Calculated properties

According to r²SCAN, cubic Ta2ReTc (Fm-3m) has a magnetic moment of 0.00 μB per atom.
At the HSE06 level, monoclinic Na4BiGaO6 (C2) shows a calculated band gap of 3.33 eV.